* Mo3Se5Te in Cm: rev-vdW-DF2 computed energy band gap 0.81 eV
* HfN in F-43m, O substituting for N, 1 in 16: PBEsol lattice constant a 4.861 Å, average of the 4 shortest interatomic distances from the doping site 2.137 Å, change in cell volume per atom -0.027 %
* Al4 As7 Ga3 in Cm, Sn_Ga defect (site 2 of 3), 1 in 9: PET-OMAD-S (machine-learned potential) energy of substitution 0.73 eV
* zinc-blende aluminium phosphide in F4̄3m, (110) surface, 9.7 Å film: r²SCAN computed smallest direct gap 1.618 eV [measured: bulk AlP (F-43m): smallest direct gap = 3.56 eV (300 K)]
* L11 PtAg in R3̄m, Li_Ag defect, 25% Li: PBEsol DOS near EF (about ±0.4 eV) 0.417 states/eV per atom
* BaNi2As2 in C2/m, (010) surface, 8.4 Å film: PBEsol work function φ 3.88 eV
* Ge1 O8 Si1 Sn2 in Pmmm, neutral Ge_Sn defect (site 1 of 2), 24-atom cell, from the pure elements: PBEsol+D3(BJ) (remark: doubtful: it includes the strain energy of another functional's geometry) formation energy 0.09 eV
* SnPt2S3Se3 in P3m1, neutral Pt vacancy (next to 6 S), 36-atom cell, from the pure elements: rev-vdW-DF2 formation energy 3.87 eV
* Hf2 Se4 Te2 Zr1 in C2/m, 2D form, 1 layer: PBE+D3(BJ) cleaving energy 0.44 J m-2
* Th2 Zn1 in I4/mcm, Cd_Zn defect, 12.5% Cd: r²SCAN lattice constant a 7.713 Å, cell length c 5.503 Å, average of the 2 shortest interatomic distances from the doping site 2.802 Å, change in cell volume per atom 1.380 %
* As2 K4 Zn1 in R3̄m, (112̄0) surface, 8.5 Å film: PBEsol+D3(BJ) (remark: doubtful: it includes the strain energy of another functional's geometry) surface energy γ 0.54 J m-2
* Cs₂PtBr₆ (cesium hexabromoplatinate), film, in (110) orientation,, about 8 Å thick, with I for the outermost Br: PBEsol computed energy band gap 0.89 eV